Calculated properties

Sc3Au2Ag in P4/mmm, No. 123 was studied in MACE-MPA-0 (machine-learned potential), where its bulk modulus K equals 79 GPa.

Within GGA-PBEsol, HgZn3Se3Te in R3m, No. 160 is found to have an E_f of -0.47 eV/atom.

Pd2Si in P63/mmc (at 10 GPa) was studied in GGA-PBEsol, where its density of states within about 0.2 eV of the Fermi energy equals 0.415 states/eV per atom.

MoRuIrO6 in P-3m1, No. 164 (P-3m1 chemical order, 0% hetero-pairs) was studied in optPBE-vdW (remark: doubtful: it includes the strain energy of another functional's geometry), where its E_f equals -1.16 eV/atom.